Computed values

Crystal & Symmetry & System & Method & Remark & Result \\
\hline
Ti$_3$VCN$_3$ & R3m, rhombohedral & B$_{\mathrm{N}}$ (site 2 of 3), 1 in 12 & PBEsol+DMFT & - & largest lasting moment of a d shell in the paramagnet 0.372 μB; largest instantaneous moment of a d shell 1.839 μB \\
Ti$_4$RuPd(101) surface & P4/mmm, tetragonal & 11.7 Å film & MACE-MPA-0 (machine-learned potential) & - & surface energy 2.19 J/m2 \\
hexagonal ZrO & - & Lu$_{\mathrm{Zr}}$ (6-fold site), 1 in 18 & r2SCAN meta-GGA & - & lattice constant a 5.314 Å; lattice constant c 3.170 Å; mean distance from the doped site to its 6 nearest neighbours 2.287 Å; change in volume per atom 0.405 % \\
ordered Cd$_{0.5}$Hg$_{0.5}$S & Fdd2, orthorhombic & - & GGA-PBEsol & doubtful: the gap is so narrow that the bands may be inverted & mean electron effective mass 0.03 m_e \\